Computed values

Formula  Space group  System  Theory  Remark  Valence band maximum below the vacuum level [eV]
Zn4MgSe4Te (0 1 0)  Cm  8.2 Å slab  r²SCAN  -  5.9
ZnLiNaSe2 (0 1 0)  C2/m  6.1 Å slab  HSE12+SOC  -  5.3
orthorhombic europium(II) iodide (0 1 0)  Pbca  14.8 Å slab  HSE06  -  6.2
HgMgS2 (0 1 0)  Cm  4.1 Å slab  sX-LDA  -  6.8
Al2SrTe4 (1 0 0)  I422  16.4 Å slab  TASK  -  5.9
Ni2SeS3  P-3m1  two-dimensional structure, 1-layer-thick film  optB88-vdW  -  5.7
PdRbCsS2 (0 1 0)  Imm2  11.0 Å slab  HSE03  -  4.3
Zn2OS  I-42d  (110) surface, 8.7 Å film  WC  -  5.9
Ge2STe (1 0 0)  P21/m  5.8 Å slab  HSEsol+SOC  doubtful: the cell's symmetry or starting geometry may have kept it from a lower structure  4.6
pyrite-type magnesium ditelluride (1 1 0)  -  7.4 Å slab  revTPSS  -  4.8
potassium hexafluoroosmate(V)  R-3  (11-20) face, 11.3 Å slab  optPBE-vdW  -  7.4
Li2MgTiO4  I-4m2  (100) surface, 4.0 Å film  HSEsol  -  6.8